DFT results

| Formula | Case | Functional | Remark | Result |
|---|---|---|---|---|
| bare TiN(100) | reaction HfCl4 → HfCl3* + Cl* at a full inhibitor layer of butylphosphonic acid (bound by BuPO3H2 → PC4H10O3* + ½ H2; 5.6 per nm²), 1.78 nm² cell, gas at 10 Pa | transition-state theory on r²SCAN+rVV10 | not checked against measurements; from a constrained structure, not a true saddle; its electronic state is in doubt; the final products' energy is unknown; with estimated vibrations | log10 of net reaction events per site per second at 150 °C, disregarding competing reactions -88.5; log10 of net reaction events per site per second at 250 °C, disregarding competing reactions -71.8; log10 of net reaction events per site per second at 350 °C, disregarding competing reactions -60.4 |
| amorphous SiO2 with 4.1 OH per nm² | reaction O-H* + Ru(dmbd)(CO)3 → O-Ru(CO)3(dmbd·H)* (Ru(dmbd)(CO)3 = tricarbonyl(2,3-dimethylbutadiene)ruthenium) at a full inhibitor layer of (dimethylamino)trimethylsilane (bound by SiMe3(NMe2) + H* → SiC3H9* + C2H7N; 2.8 per nm²), less one molecule per cell,, 1.45 nm² cell, gas at 10 Pa | transition-state theory on optB88-vdW//r²SCAN+rVV10 | not checked against measurements; one patch of a glass that a learned potential made; the slab has a lower form; with estimated vibrations | Arrhenius parameter E_a for the rate constant from the adsorbed state at 250 °C 2.12 eV; log10(k/s⁻¹) from the adsorbed state at 250 °C -9.3; log k_b (base 10, backward reaction, s⁻¹) at 250 °C 1.5; log10 of the site-normalized forward reaction rate in s⁻¹ at 250 °C, treating the reaction as irreversible -16.4 |